{"compound": "zinc-blende silicon carbide", "system": "substitutional B on the C site adjacent to substitutional B on the Si site, 3C polytype, charge +1, spin 1/2, about Cs symmetry, nucleus: Si with 3 C at 1.87 to 1.90 Å and 1 B at 1.93 Å, 1.93 Å from the atom with the most spin", "method": "PBEsol on HSE06 geometries", "remark": "probably depends on the cell's size; the isotropic part lacks core polarization", "isotropic HFCC of ²⁹Si [MHz]": 10.1, "anisotropic HF interaction constant b for ²⁹Si (defined by A∥ = a + 2b) [MHz]": 0.51}
{"compound": "HfSiO₄ (hafnium orthosilicate)", "space_group": "#141", "system": "Si on the Hf site adjacent to Si on the Hf site, charge +1, spin 1/2, about C1 symmetry, nucleus: Si with 4 O at 1.61 to 1.70 Å, 1.7 Å from the atom with the most spin", "method": "r2SCAN on HSE06 geometries", "remark": "the isotropic part lacks core polarization", "isotropic HFCC of ²⁹Si [MHz]": 33.2, "anisotropic HF interaction constant b for ²⁹Si (defined by A∥ = a + 2b) [MHz]": -0.89}
{"compound": "zinc-blende gallium(III) arsenide", "space_group": "#216", "system": "substitutional Si on the Ga site adjacent to a vacancy on the Ga sublattice, charge 0, spin 1, about C1 symmetry, nucleus: Si with 4 As at 2.36 to 2.40 Å, part of the defect, 6.11 Å from the atom with the most spin", "method": "PBEsol on HSE06 geometries", "remark": "the ground state is unsure; the isotropic part lacks core polarization", "isotropic HFCC of ²⁹Si [MHz]": -1.46, "anisotropic HF interaction constant b for ²⁹Si (defined by A∥ = a + 2b) [MHz]": -0.56}
{"compound": "ZrSiO₄ (zirconium orthosilicate)", "space_group": "#141", "system": "substitutional P on the Si site adjacent to a vacancy on the Si sublattice, charge 0, spin 1/2, about Cs symmetry, nucleus: Si with 4 O at 1.62 to 1.64 Å, 4.32 Å from the atom with the most spin, mean of 2 alike", "method": "PBEsol on HSE06 geometries", "remark": "the isotropic part lacks core polarization", "isotropic HFCC of ²⁹Si [MHz]": 0.68, "anisotropic HF interaction constant b for ²⁹Si (defined by A∥ = a + 2b) [MHz]": -0.13}
{"compound": "silicon-I", "system": "substitutional Bi adjacent to substitutional C, charge 0, spin 1/2, about C3v symmetry, nucleus: Si with 3 Si at 2.33 to 2.34 Å and 1 Bi at 2.65 Å, 4.42 Å from the atom with the most spin, mean of 3 alike", "method": "r2SCAN on HSE06 geometries", "remark": "the isotropic part lacks core polarization", "isotropic HFCC of ²⁹Si [MHz]": -27.1, "anisotropic HF interaction constant b for ²⁹Si (defined by A∥ = a + 2b) [MHz]": -8.78}
{"compound": "cubic boron nitride", "system": "substitutional Si on the B site, charge 0, spin 1/2, about C3v symmetry, nucleus: Si with 4 N at 1.68 to 1.69 Å, part of the defect and with the most spin", "method": "PBEsol on HSE06 geometries", "remark": "this charge is never the stable one; the cell is far too small for this state; the isotropic part lacks core polarization", "isotropic HFCC of ²⁹Si [MHz]": -6.82, "anisotropic HF interaction constant b for ²⁹Si (defined by A∥ = a + 2b) [MHz]": -4.17}
{"compound": "alpha-quartz SiO2", "space_group": "P3221", "system": "Cd on Si's site, charge +2, spin 2, about C2 symmetry, nucleus: Si with 4 O at 1.60 to 1.63 Å, 3.44 Å from the atom with the most spin, mean of 2 alike", "method": "HSE06", "remark": "a lower, rearranged state exists; the ground state is unsure; the isotropic part lacks core polarization", "isotropic HFCC of ²⁹Si [MHz]": 0.95, "anisotropic HF interaction constant b for ²⁹Si (defined by A∥ = a + 2b) [MHz]": -0.15}
{"compound": "beta-Si3N4", "space_group": "P63/m", "system": "Al on Si's site next to B on Si's site, charge -1, spin 1/2, about Cs symmetry, nucleus: Si with 4 N at 1.73 to 1.74 Å, 3.39 Å from the atom with the most spin, mean of 2 alike", "method": "PBEsol on HSE06 geometries", "remark": "the isotropic part lacks core polarization", "isotropic HFCC of ²⁹Si [MHz]": 3.18, "anisotropic HF interaction constant b for ²⁹Si (defined by A∥ = a + 2b) [MHz]": -0.41}
{"compound": "zinc-blende SiGe", "system": "substitutional Ga on the Si site adjacent to substitutional Ga on the Si site, an ordered alloy, charge -1, spin 1/2, about C2v symmetry, nucleus: Si with 4 Ge at 2.40 Å, 9.92 Å from the atom with the most spin, mean of 2 alike", "method": "r2SCAN on HSE06 geometries", "remark": "the cell is far too small for this state; the isotropic part lacks core polarization", "isotropic HFCC of ²⁹Si [MHz]": -2.70, "anisotropic HF interaction constant b for ²⁹Si (defined by A∥ = a + 2b) [MHz]": -1.77}
{"compound": "θ-aluminum oxide", "system": "substitutional Hf on the Al site adjacent to substitutional Si on the Al site, charge +1, spin 1/2, on the Al site with 4 O at a mean 1.77 Å and the Al site with 6 O at a mean 1.93 Å, about Cs symmetry, nucleus: Si with 4 O at 1.63 to 1.66 Å, part of the defect, 3.23 Å from the atom with the most spin", "method": "PBEsol on HSE06 geometries", "remark": "this charge is never the stable one; the isotropic part lacks core polarization", "isotropic HFCC of ²⁹Si [MHz]": -14.8, "anisotropic HF interaction constant b for ²⁹Si (defined by A∥ = a + 2b) [MHz]": -0.30}
{"compound": "HfZrO₄ (HZO)", "space_group": "#7", "system": "substitutional Si on the Hf site adjacent to a H interstitial defect, polar orthorhombic phase, Hf and Zr in alternate (001) planes, charge 0, spin 1/2, about C1 symmetry, nucleus: Si with 3 O at 1.64 to 1.66 Å, part of the defect and with the most spin", "method": "HSE06", "remark": "this charge is never the stable one; the isotropic part lacks core polarization", "isotropic HFCC of ²⁹Si [MHz]": -1087, "anisotropic HF interaction constant b for ²⁹Si (defined by A∥ = a + 2b) [MHz]": -56.5}
{"compound": "monoclinic zirconium dioxide", "system": "substitutional Ga on the Zr site adjacent to substitutional Si on the Zr site, charge 0, spin 1/2, about C1 symmetry, nucleus: Si with 4 O at 1.64 to 1.66 Å, part of the defect, 2.88 Å from the atom with the most spin", "method": "DD-PBE0 on HSE06 geometries", "remark": "a lower, rearranged state exists; the isotropic part lacks core polarization", "isotropic HFCC of ²⁹Si [MHz]": 18.0, "anisotropic HF interaction constant b for ²⁹Si (defined by A∥ = a + 2b) [MHz]": -0.63}